DFT results

At the PBEsol+DMFT level, Ag1 Mn1 S4 Ti1 (space group #74) shows a largest long-lived d-shell local moment in the paramagnetic state of 3.397 Bohr magnetons and a maximum short-time (τ = 0) d-shell moment of 3.604 Bohr magnetons. At the PBEsol+DMFT level, Cr2 N4 Ti1 V1 (space group #8) shows a largest long-lived d-shell local moment in the paramagnetic state of 2.558 Bohr magnetons and a maximum short-time (τ = 0) d-shell moment of 2.854 Bohr magnetons. According to PBEsol+DMFT, C16Co2F24S8 (space group P-1) has a largest long-lived d-shell local moment in the paramagnetic state of 0.066 Bohr magnetons and a maximum short-time (τ = 0) d-shell moment of 1.304 Bohr magnetons. At the PBEsol+DMFT level, LuFeC2 (space group P4/nmm) shows a largest long-lived d-shell local moment in the paramagnetic state of 1.034 Bohr magnetons, a maximum short-time (τ = 0) d-shell moment of 2.000 Bohr magnetons and a quasiparticle mass enhancement factor m*/mb of 2.275. At the PBEsol+DMFT level, VBSe (space group R-3m) shows a largest long-lived d-shell local moment in the paramagnetic state of 0.114 Bohr magnetons, a maximum short-time (τ = 0) d-shell moment of 1.787 Bohr magnetons and a quasiparticle mass enhancement factor m*/mb of 1.186. According to PBEsol+DMFT, CoPt4 (space group I4/mmm) (-1.6% biaxial strain in the (001) plane) has a largest long-lived d-shell local moment in the paramagnetic state of 1.361 Bohr magnetons, a maximum short-time (τ = 0) d-shell moment of 1.829 Bohr magnetons and a quasiparticle mass enhancement factor m*/mb of 2.090. At the PBEsol+DMFT level, manganese bromide (space group #12) shows a largest long-lived d-shell local moment in the paramagnetic state of 4.869 Bohr magnetons and a maximum short-time (τ = 0) d-shell moment of 4.881 Bohr magnetons. At the PBEsol+DMFT level, MnSn4 (space group Fmmm) shows a largest long-lived d-shell local moment in the paramagnetic state of 2.491 Bohr magnetons and a maximum short-time (τ = 0) d-shell moment of 2.875 Bohr magnetons. At the PBEsol+DMFT level, FeRu3 (space group I4/mmm) shows a largest long-lived d-shell local moment in the paramagnetic state of 0.920 Bohr magnetons, a maximum short-time (τ = 0) d-shell moment of 2.083 Bohr magnetons and a quasiparticle mass enhancement factor m*/mb of 1.621. At the PBEsol+DMFT level, Mn3 Sn1 (space group #225) (-4.5% strain along the [001] axis, no transverse cell relaxation) (remark: not the ground state) shows a largest long-lived d-shell local moment in the paramagnetic state of 2.834 Bohr magnetons and a maximum short-time (τ = 0) d-shell moment of 3.153 Bohr magnetons. According to PBEsol+DMFT, B2 VRu (space group Pm-3m) (at 8 GPa) has a largest long-lived d-shell local moment in the paramagnetic state of 0.412 Bohr magnetons, a maximum short-time (τ = 0) d-shell moment of 1.874 Bohr magnetons and a quasiparticle mass enhancement factor m*/mb of 1.357. According to PBEsol+DMFT, Co1 Ge2 Zr1 (space group #129) has a largest long-lived d-shell local moment in the paramagnetic state of 0.177 Bohr magnetons, a maximum short-time (τ = 0) d-shell moment of 1.415 Bohr magnetons and a quasiparticle mass enhancement factor m*/mb of 1.226. At the PBEsol+DMFT level, In1 Ni2 (space group #227) shows a largest long-lived d-shell local moment in the paramagnetic state of 0.189 Bohr magnetons, a maximum short-time (τ = 0) d-shell moment of 1.013 Bohr magnetons and a quasiparticle mass enhancement factor m*/mb of 1.716. According to PBEsol+DMFT, Co2 Mg1 Ta1 (space group #225) has a largest long-lived d-shell local moment in the paramagnetic state of 0.342 Bohr magnetons, a maximum short-time (τ = 0) d-shell moment of 1.416 Bohr magnetons and a quasiparticle mass enhancement factor m*/mb of 1.593. At the PBEsol+DMFT level, Se8 V1 W3 (space group #187) (+1.6% biaxial (10-10) strain at constant perpendicular cell length) shows a largest long-lived d-shell local moment in the paramagnetic state of 0.625 Bohr magnetons, a maximum short-time (τ = 0) d-shell moment of 1.892 Bohr magnetons and a quasiparticle mass enhancement factor m*/mb of 1.576. At the PBEsol+DMFT level, Fe3B2 (space group P4/mbm) (at 6 GPa) shows a largest long-lived d-shell local moment in the paramagnetic state of 1.032 Bohr magnetons, a maximum short-time (τ = 0) d-shell moment of 1.990 Bohr magnetons and a quasiparticle mass enhancement factor m*/mb of 2.602.